Simulation summary

the reactant complex of the gas-phase protolysis NbBr5 + HN(CH3)2 → Nb(N(CH3)2)Br4 + HBr, singlet | ωB97X-D3(BJ) | scissile Nb–Br bond distance 2.49 Å | bond order (Mayer) of the Nb–Br bond broken on going from reactants to products 1.12 | scissile H–N bond distance 1.02 Å | bond order (Mayer) of the H–N bond broken on going from reactants to products 0.93 | Nb-N internuclear distance for the bond formed in going from reactants to products 2.40 Å | Mayer bond order for the niobium–nitrogen bond established in the course of the reaction 0.40